DFT results

| Compound | Case | Functional | Remark | log10 of the reactive sticking coefficient at 300 °C, neglecting site blocking by the layer |
|---|---|---|---|---|
| reaction Mo((CH3)3CN)2(N(CH3)2)2* → Mo((CH3)3CN)(N(CH3)2)2* + (CH3)3CN* on Mo(110) precovered with 1.1 (CH3)3CN per nm² | slab cell with a surface area of 1.75 nm² | harmonic transition-state theory on rev-vdW-DF2 | this method missed its lab check on clean surfaces' barriers; only an estimate, as no saddle converged; may be too fast, as any rise to the separated fragments isn't counted | 0.0 |
| surface reaction CH<sub>3</sub>CH<sub>2</sub>OH(ad) → CH<sub>3</sub>CHOH(ad) + H(ad) on ethylbenzene-modified Ru(0001) (1.3 molecules nm⁻²) | 1.59 nm² cell, PhEt: ethylbenzene | harmonic transition-state theory on optB88-vdW//rev-vdW-DF2 | the same calculation in rev-vdW-DF2 missed its lab check on clean surfaces' barriers; any barrier to entering the layer is left out | -4.3 |
| decomposition of surface-bound O<sub>2</sub> to 2 surface-bound oxygen atoms on Rh(111) already carrying 4.0 Cl per nm² | slab cell with a surface area of 1.01 nm² | harmonic transition-state theory on r²SCAN+rVV10//rev-vdW-DF2 | the same calculation in rev-vdW-DF2 missed its lab check on clean surfaces' barriers; any barrier to entering the layer is left out; the slab's lower magnetic state isn't used | 0.0 |
| reaction Al(CH3CH(CH2)CH3)3* → Al(CH3CH(CH2)CH3)2* + CH3CH(CH2)CH3* on Al-terminated θ-CuAl2(001) precovered with 1.1 acac per nm² | 1.83 nm² cell, acac: acetylacetonate | harmonic transition-state theory on rev-vdW-DF2 | this method missed its lab check on clean surfaces' barriers; the barrier may be too high, as the path starts above the reactants' lowest state; the layer rearranges into a higher form than its reference, and a lower one may exist; may be too fast, as any rise to the separated fragments isn't counted | 0.0 |
| reaction Ir(EtCp)(cod)* → Ir(cod)* + (EtCp)* on Ir(111) precovered with 0.6 (EtCp) per nm² | 1.61 nm² cell, cod: 1,5-cyclooctadiene | harmonic transition-state theory on r²SCAN+rVV10//rev-vdW-DF2 | the same calculation in rev-vdW-DF2 missed its lab check on clean surfaces' barriers; a lower path, on which other bonds change too, may exist; any barrier to entering the layer is left out; the saddle is mainly another motion than the bond's breaking; may be too fast, as any rise to the separated fragments isn't counted | -1.3 |